Crystal	Symmetry	System	Functional	Remark	Result
alpha-alumina	R-3c, No. 167	Y substituting for Al next to an O interstitial, charge +1, C1 symmetry, local vibrational mode: the only one, mainly a stretch of O-O	r2SCAN meta-GGA	its lab check passed, but had no case like this	change in harmonic vibrational frequency upon ¹⁸O labeling of the ¹⁶O atom of the defect -30.5 1/cm; harmonic ¹⁶O → ¹⁸O isotope shift for an O atom 1.35 Å from the defect O atom -30.6 1/cm
bixbyite indium oxide	Ia-3, No. 206	Ge substituting for In next to N substituting for O, charge +3, C1 symmetry, local vibrational mode: the 2nd highest of 2, mainly a stretch of Ge-N	r2SCAN meta-GGA	its lab check passed, but had no case like this	isotopic shift in harmonic frequency on replacing the defect's ¹⁴N with ¹⁵N -17.7 1/cm
CuAu-I ordered GaInAs2	-	Si substituting for Ga next to an In vacancy defect, In and Ga in alternate (001) planes (the real alloy is mostly random), charge 0, C1 symmetry, local vibrational mode: the highest of 3	r2SCAN meta-GGA	a nearby empty level may soften the modes too much	isotopic shift Δν in the harmonic approximation (³⁰Si relative to ²⁸Si at the Si atom of the defect) -9.9 1/cm
magnesium oxide (MgO)	Fm-3m, No. 225	B substituting for Mg, charge +1, C3v symmetry, local vibrational mode: the 3rd highest of 3	r2SCAN meta-GGA	its lab check passed, but had no case like this	harmonic vibrational frequency shift on substituting ¹⁰B for the defect's ¹¹B 20.5 1/cm
zinc blende gallium phosphide	F-43m, No. 216	O substituting for P next to O substituting for P, charge -2, C1 symmetry, local vibrational mode: the highest of 5, mainly a stretch of Ga-O	r2SCAN meta-GGA	the cell may be too small	harmonic isotopic frequency shift on replacing ¹⁶O with ¹⁸O at both O sites of the defect -31.1 1/cm
cuprite (cuprous oxide)	-	O vacancy defect next to H in an interstitial position, charge -1, C2v symmetry, local vibrational mode: the highest of 2	r2SCAN meta-GGA	-	Δω_harm (H→D at the defect) -345.8 1/cm; harmonic H/D frequency ratio with the defect's H replaced by D 1.397
wurtzite gallium nitride	P63mc, No. 186	B substituting for Ga next to Mn substituting for Ga, charge -1, C1 symmetry, local vibrational mode: the 5th highest of 7, in a phonon gap	r2SCAN meta-GGA	its lab check passed, but had no case like this	harmonic vibrational frequency shift on substituting ¹⁰B for the defect's ¹¹B 4.3 1/cm
hexagonal La2O3	P-3m1	Al on La's site next to N on O's site, charge +4, at a 4-fold site of O, C1 symmetry, local vibrational mode: the 6th highest of 6	r2SCAN meta-GGA	its lab check passed, but had no case like this	isotopic shift in harmonic frequency on replacing the defect's ¹⁴N with ¹⁵N -2.7 1/cm
2H-MoS2	P63/mmc	N on S's site next to N on S's site, 2H polytype, at the measured lattice, charge 0, D3h symmetry, local vibrational mode: the 3rd highest of 4, 2-fold degenerate	r2SCAN meta-GGA	the structure may be metastable in r2SCAN	harmonic isotopic shift on replacing both ¹⁴N atoms of the defect with ¹⁵N -21.4 1/cm
hafnium silicate (HfSiO4)	I41/amd, No. 141	Si-on-Hf antisite defect next to a Si-on-Hf antisite defect, charge +3, C1 symmetry, local vibrational mode: the highest of 4 found about its light atoms, in a phonon gap	r2SCAN meta-GGA	its lab check passed, but had no case like this; further local modes may be missing	isotopic shift of the harmonic frequency on replacing both ²⁸Si atoms of the defect with ³⁰Si -4.6 1/cm
ferroelectric orthorhombic hafnium oxide	-	C substituting for O next to Si substituting for Hf, charge +1, at a 4-fold site of O, C1 symmetry, local vibrational mode: the 2nd highest of 4, mainly a stretch of O-Si	r2SCAN meta-GGA	its lab check passed, but had no case like this	harmonic isotopic shift Δν relative to ¹²C on ¹³C labeling of the defect's C atom -1.0 1/cm; isotopic shift Δν in the harmonic approximation (³⁰Si relative to ²⁸Si at the Si atom of the defect) -8.4 1/cm; change in harmonic vibrational frequency on ¹⁸O labelling of one ¹⁶O lying 1.66 Å from the Si of the defect -18.8 1/cm
zinc telluride (ZnTe)	F-43m, No. 216	H in an interstitial position, charge -1, C2v symmetry, local vibrational mode: the highest of 4, an asymmetric Zn-H-Zn stretch	r2SCAN meta-GGA	-	Δω_harm (H→D at the defect) -400.0 1/cm; harmonic H/D frequency ratio with the defect's H replaced by D 1.410
C	Fd-3m	Sn on C's site next to interstitial C, charge -2, Cs symmetry, local vibrational mode: the 3rd highest of 6 found about its light atoms, mostly of atoms other than the defect's C	r2SCAN meta-GGA	the defect has a further local mode, which wasn't calculated	harmonic frequency shift on substituting ¹³C for ¹²C at a neighbouring site 1.38 Å from the defect C atom -25.2 1/cm
wurtzite aluminum nitride	-	H in an interstitial position next to a N interstitial, charge +1, C1 symmetry, local vibrational mode: the highest of 4, mainly a stretch of N-H	r2SCAN meta-GGA	-	Δω_harm (H→D at the defect) -858.7 1/cm; harmonic H/D frequency ratio with the defect's H replaced by D 1.371; isotopic shift in harmonic frequency on replacing the defect's ¹⁴N with ¹⁵N -6.4 1/cm
wurtzite zinc oxide	-	Cu substituting for Zn next to Li in an interstitial position, charge 0, Cs symmetry, local vibrational mode: the highest of 7, mostly of atoms other than the defect's Li	r2SCAN meta-GGA	its lab check passed, but had no case like this	harmonic isotopic shift on replacing a nearby ¹⁶O with ¹⁸O -17.7 1/cm
zinc blende SiGe	-	B substituting for Si next to O in an interstitial position, an ordered alloy, charge -1, C1 but nearly Cs symmetry, local vibrational mode: the 5th highest of 6, mainly a stretch of Ge-O	r2SCAN meta-GGA	the structure may be metastable in r2SCAN	change in harmonic vibrational frequency upon ¹⁸O labeling of the ¹⁶O atom of the defect -7.3 1/cm; isotopic shift Δν in the harmonic approximation (³⁰Si relative to ²⁸Si at a site 1.60 Å from the O of the defect) -8.0 1/cm
tetragonal SrTiO3	I4/mcm	Al on Ti's site next to interstitial H, charge 0, C1 but nearly Cs symmetry, local vibrational mode: the highest of 3, mainly a stretch of O-H	r2SCAN meta-GGA	the perfect host has unstable modes in r2SCAN	Δω_harm (H→D at the defect) -978.6 1/cm; harmonic H/D frequency ratio with the defect's H replaced by D 1.374; change in harmonic vibrational frequency on ¹⁸O labelling of one ¹⁶O lying 0.97 Å from the H of the defect -11.5 1/cm